DFT-PBEsol gives Al5PtZn (P4/mmm, #123) a lowest ω_opt(Γ) (< 0 if imaginary) of 83.87 cm-1, a ρph(300 K) in the ab plane of 12.43 μΩ·cm, a phonon-limited electrical resistivity ρc at 300 K of 16.32 μΩ·cm, an electron-phonon coupling constant λ of 0.658 and a mean free path of electrons at 300 K of 7.057 nm.

DFT-PBEsol gives HgW8 (I4/mmm, #139) a lowest ω_opt(Γ) (< 0 if imaginary) of 63.14 cm-1.

DFT-PBEsol predicts that tetragonal hafnia (under biaxial strain of -1.2% in the (001) plane) has a lowest ω_opt(Γ) (< 0 if imaginary) of 110.2 cm-1, an average κL at 300 K of 6.242 W/m·K, a κL perpendicular to c at 300 K of 6.893 W/m·K, a κL along the c axis at 300 K of 4.942 W/m·K and an average lattice thermal conductivity of the isotopically pure crystal at 300 K of 6.250 W/m·K. Experiment gives unstrained HfO2 (phase not stated) a thermal conductivity of 1.14 W/(m K) (298 to 698 K).

DFT-PBEsol predicts that FH2MgRb (P4/mmm, #123) has a lowest ω_opt(Γ) (< 0 if imaginary) of 157.8 cm-1, an average high-frequency dielectric constant of 3.142, a n∞ (orientational average) of 1.772 and a refractive index difference ne − no of -0.101.

DFT-PBEsol gives K2PtAs2 (Cmcm) a lowest ω_opt(Γ) (< 0 if imaginary) of 25.97 cm-1.

MACE-MPA-0 (machine-learned potential) gives Heusler AlMnNi2 a lowest ω_opt(Γ) (< 0 if imaginary) of 180.8 cm-1.

PET-OMat-S+D3(BJ) (machine-learned potential) gives MgCd2Hg2Te5 (R3m) (+1% biaxial strain in the (0001) plane) a lowest ω_opt(Γ) (< 0 if imaginary) of 15.19 cm-1.

PET-OMat-S (machine-learned potential) gives MgNbNi2 (P4/mmm, #123) a lowest ω_opt(Γ) (< 0 if imaginary) of 145.1 cm-1.

MACE-MPA-0 (machine-learned potential) gives HfO3Sn (R3m, #160) a lowest ω_opt(Γ) (< 0 if imaginary) of 111.5 cm-1.

GFN1-xTB (tight binding) gives AlAs5BGa3 (Imm2, #44) a lowest ω_opt(Γ) (< 0 if imaginary) of 37.21 cm-1.

DFT-HSE06 predicts that ordered Cd0.4Zn0.6Te (I-4m2, #119) (applied [100]–[001] shear of +3.6%) has a lowest ω_opt(Γ) (< 0 if imaginary) of 33.86 cm-1.

DFT (LDA) gives K6O2S (P-31m) a lowest ω_opt(Γ) (< 0 if imaginary) of 22.46 cm-1.